Calculated properties

1. zirconium oxide (ZrO2) (#137), Ru_{i}: r²SCAN (remark: the spin is unsure; a lower state may be missing; this charge state isn't settled) local magnetic moment on the Ru atom in charge state +3, within its PAW sphere 0.75 μB
2. bulk solid ZnF2 (P42/mnm), etch reaction ZnF2(s) + 2 HBr(g) → ZnBr2(g) + 2 HF(g): ωB97M-V//r²SCAN+rVV10 (remark: only r2SCAN+rVV10 has a lab check's verdict) overall reaction energy, normalized per atom removed 1.02 eV
3. Y(MeCp)3 adsorbed on hydroxylated α-Al2O3(0001), with 15.3 bridging OH per nm², molecular adsorption, coverage 0.73 nm⁻²: r²SCAN+rVV10 (remark: not checked against measurements) ΔE_ads (negative means binding) -0.95 eV
4. gas-phase ion-pair formation e⁻ + AlMe(OSiMe3) → AlMe⁺ + OSiMe3⁻ + e⁻: CCSD(T)//ωB97X-D3(BJ) (remark: not checked against measurements) thermochemical threshold E_th(0 K) 9.07 eV
5. Σ9 (110) twist grain boundary in fcc Al: r²SCAN (remark: this method missed its lab check) grain boundary energy 0.738 J m⁻², excess volume normalized by grain boundary area 0.43 Å
6. amorphous SiO2 surface with an OH density of 4.1 nm⁻², reaction O-H* + MoOF4 → O-MoOF3* + HF at a full inhibitor layer of (dimethylamino)trimethylsilane (bound by SiMe3(NMe2) + H* → SiC3H9* + C2H7N; 2.8 per nm²), less one molecule per cell,, cell footprint 1.45 nm², gas pressure set to 10 Pa: transition-state theory on optB88-vdW//r²SCAN+rVV10 (remark: not checked against measurements; one patch of a glass that a learned potential made; the slab has a lower form; with estimated vibrations) log10 of the net rate per site in s⁻¹ at 250 °C, for this reaction in the absence of competing ones -1.5, log10 of the net rate per site in s⁻¹ at 400 °C, for this reaction in the absence of competing ones -1.1, log10 of the net rate per site in s⁻¹ at 550 °C, for this reaction in the absence of competing ones -0.9
7. amorphous mixed oxide of indium, gallium and zinc in the atomic proportions 2:1:2, O atom (bonded to 2 In and 1 Zn; 3.34 Å from the defect) at interstitial H (charge +1; as a hydroxyl; nearest metals In at 2.6 Å, Zn at 2.7 Å, In at 2.7 Å, In at 2.7 Å and In at 2.8 Å): HSE06 on r²SCAN geometries (remark: such values missed their lab check; a learned potential made the glass) electric quadrupole coupling constant C_Q of the O-17 nucleus 4.56 MHz
8. Si(100)-(2×1), with one Cl on each dimer atom, C atom (in C3H6O; bonded to O and 2 C, and to Si of the surface) of reacted acetone (inserted into a surface Si-Si bond), coverage 0.85 per nm²: PBEsol ΔSCF on r²SCAN+rVV10 geometries (remark: not checked against measurements; other products may be lower) core-level C 1s binding-energy shift (relative to C bonded to O and 2 C in gaseous acetone) -2.56 eV
9. C-type Y2O3, Al_{i}: r²SCAN (remark: the spin is unsure; a lower state may be missing) number of unpaired electrons in the +3 charge state 0.0, number of unpaired electrons in the +2 charge state 1
10. activated complex in the gas-phase protolytic reaction between AlF3 and HCOOH that yields Al(HCOO)F2 and HF, on the S = 0 spin surface: ωB97X-D3(BJ) abs(ν_imag) 234 cm⁻¹, Hirshfeld fragment charge (first reactant) -0.07 e
11. clean Mo(110), reaction [C4H9S]* + GaMe3 → Me* + [C4H9S]GaMe2 (GaMe3 = trimethylgallium) at a full inhibitor layer of butanethiol (bound by BuSH → C4H9S* + ½ H2; 5.9 per nm²), less one molecule per cell,, 1.54 nm² supercell: r²SCAN+rVV10 (remark: not checked against measurements) ΔE_r for non-interacting reactants going to non-interacting products 1.11 eV
12. amorphous mixed oxide of indium, gallium and zinc in the atomic proportions 3:1:2, Zn atom (bonded to 4 O; 3.54 Å from the defect) at interstitial H (charge +1; as a hydroxyl; nearest metals In at 2.4 Å, In at 2.6 Å, In at 2.8 Å, In at 2.9 Å and In at 3.4 Å): r²SCAN (remark: not checked against measurements; a learned potential made the glass; without the cell's charged background, about 0.2 eV higher per unit of positive charge; with the core hole its sign may differ) initial-state contribution to the Zn 1s binding energy shift from the average over Zn atoms in the defect-free film 0.14 eV, initial-state ΔBE(Zn 1s) vs. the same atom without the defect -0.05 eV
13. the gas-phase dissociative electron attachment e⁻ + nBuOH → nPr⁻ + CH2OH, parent molecule: 1-butanol: CCSD(T)//ωB97X-D3(BJ) (remark: not checked against measurements) thermochemical threshold E_th(0 K) 3.67 eV
14. ordered Ga0.125Al0.875N (#8), W_{i}, chemically ordered alloy: r²SCAN (remark: this charge state isn't settled) net atomic charge of W from Bader analysis, defect charge state +3 1.38 e, net atomic charge of W from Bader analysis, defect charge state +2 0.81 e
15. amorphous mixed oxide of indium, gallium and zinc in the atomic proportions 4:1:1, O atom (bonded to 2 In, 1 Ga and 1 Zn at 1.91 to 2.15 Å), melt-quench model no. 2, without defects: r²SCAN (remark: such values missed their lab check; a learned potential made the glass) electric quadrupole coupling constant C_Q of the O-17 nucleus 3.14 MHz, quadrupolar asymmetry 0.61
16. gaseous Ir(MeCp)(C2H4)2: ωB97M-V//PBE0-D3(BJ) ground-state 2S+1 1
17. gas-phase dissociation Hdmap → (CH3)2NCH2CHCH3 + OH, parent molecule: 1-dimethylamino-2-propanol: B2GP-PLYP-D3(BJ)//ωB97X-D3(BJ) (remark: not checked against measurements) dissociation energy at 0 K 4.03 eV
18. a-InGaZnO4 model prepared by cooling at 270 K/ps, 96 O atoms, melt-quench model no. 4, without defects: r²SCAN (remark: not checked against measurements; a learned potential made the glass) width (standard deviation) of the distribution of initial-state 1s shifts over oxygen atoms 0.34 eV, lowest initial-state O 1s core-level shift (CLS) with respect to the mean binding energy -0.91 eV, maximum ΔE_B(O 1s) (initial-state, relative to the atoms' mean) 0.72 eV
19. HfO2 (Pca21), Ag migration by the interstitial mechanism, path: the lowest for long-range travel along one line, charge +1: r²SCAN (remark: a rival form or path lies close; not checked against measurements) lowest principal component of the activation elastic dipole tensor, transition state minus the orientation average of the ground state (positive if the crystal expands) -7.4 eV, second-largest eigenvalue of the migration dipole tensor P_sad − ⟨P_gs⟩, ground state averaged over its orientations, positive sign for dilation 2.5 eV, maximum eigenvalue of the elastic dipole difference P_saddle − ⟨P_gs⟩, with ⟨ ⟩ the average over orientations (positive = expansive) 17.1 eV
20. formation of Ru(CH3C(CH2)CH3)Cl(CO)3* and H* from Ru(CH3CH(CH2)CH3)Cl(CO)3* on the Al-terminated (100) facet of RuAl: rev-vdW-DF2 (remark: this method puts whole depositions too far uphill) surface reaction energy ΔE, each adsorbate in its own cell 0.31 eV
21. Co (#194), freestanding 0.74 nm (11-20) film, 6-atomic-layer-thick film: RPBE on rescaled PBEsol geometries electronic density of states at the Fermi energy, N(E_F) 0.875 states/(eV atom)
22. the gas-phase dissociative electron attachment e⁻ + CoHF → CoH + F⁻: PBE0-D3(BJ)//ωB97X-D3(BJ) (remark: not checked against measurements) thermochemical threshold E_th(0 K) 1.71 eV
23. the reaction CH2NC* → CH2* + CN* on Ni-terminated δ-Ni2Si(100) (axes b < a < c): optB88-vdW//rev-vdW-DF2 (remark: not checked against measurements) surface reaction energy ΔE, each adsorbate in its own cell -0.30 eV
24. [HfCl5(H2O)]- (solvent: water), singlet octahedral complex: ωB97M-V/SMD//B3LYP-D4 with no outer waters Hf–Cl Wiberg bond index (min) 0.74, maximum Hf–Cl Wiberg bond index 0.88, Hf–OH2 Wiberg bond index 0.35
25. Ru⁻ + PH3 channel in DEA to Ru(PH3) in the gas phase: B2GP-PLYP-D3(BJ)//ωB97X-D3(BJ) (remark: not checked against measurements; a species has a lower, rearranged form; an atom's spin-orbit lowering may be too small) thermochemical threshold E_th(0 K) 0.38 eV
26. BN (#216), Y_{B}: r²SCAN number of unpaired electrons in the +1 charge state 1, number of unpaired electrons in the 0 charge state 0.0
27. exit-channel complex of the gas-phase TaI5 + AlCl3 → TaClI4 + AlCl2I ligand exchange, singlet spin state: ωB97X-D3(BJ) relative entropy at 298 K and 1 bar (vs. separated reactants) -176.9 J/(mol K), bond length d_Ta–Cl of the additional bond between the two reacting species 2.60 Å, Ta-Cl Mayer bond order (extra bond between the reactants) 0.52, Hirshfeld fragment charge (first reactant) 0.05 e
28. F_Si defect in the topmost plane of the Si-terminated (021) surface of ZrSi2, axes c < a < b, F relaxes off the site: rev-vdW-DF2 (remark: this method missed its lab check on pure metals) ΔE for host + HF(g) → host with F replacing one Si + ½ H2(g) + Si(s) -1.61 eV, energy of segregation from the corresponding site 5.6 Å deep to this site (negative if favorable) -2.80 eV
29. Mg/Hf co-substituted wurtzite GaN with cation-site fractions of 16.7% Mg and 16.7% Hf, (0001) film, -2% biaxial strain, one Ga32Mg8Hf8N48 SQS: r²SCAN+rVV10 (remark: not checked against measurements) static dielectric tensor component ε_11 = ε_22 at constant strain (3 ∥ c) 9.82, static dielectric constant along c at fixed strain 11.44
30. the reaction Al(CH3)3* → Al(CH3)2* + CH3* on Al-terminated Al3Ti(110): harmonic transition-state theory on optB88-vdW//rev-vdW-DF2 (remark: the same calculation in rev-vdW-DF2 missed its lab check on barriers; no saddle, as the path falls straight to the products; further bonds break past the saddle) log₁₀ of the forward rate constant k_f (s⁻¹) at 200 °C 13.0, log₁₀ of the forward rate constant k_f (s⁻¹) at 300 °C 13.1, log₁₀ of the forward rate constant k_f (s⁻¹) at 400 °C 13.1, log₁₀(k_−1/s⁻¹), reverse step, per site with θ = 1 for each reacting adsorbate, T = 300 °C 10.1, log10 γ at 300 °C, γ = reaction probability per gas-surface collision 0.0
31. the gas-phase dissociation MoOCl(OMe) → MoOCl + OCH3: r²SCAN-D4//ωB97X-D3(BJ) (remark: not checked against measurements) dissociation energy at 0 K 4.00 eV
32. clean Ru(0001), tetrakis(tert-butoxo)hafnium adsorbed on a full inhibitor layer of butanethiol (bound by BuSH → C4H9S* + ½ H2; 5.7 per nm²), 1.57 nm² supercell: rev-vdW-DF2//r²SCAN+rVV10 (remark: not checked against measurements) molecular adsorption energy, E(surface + molecule) − E(surface) − E(molecule) -0.65 eV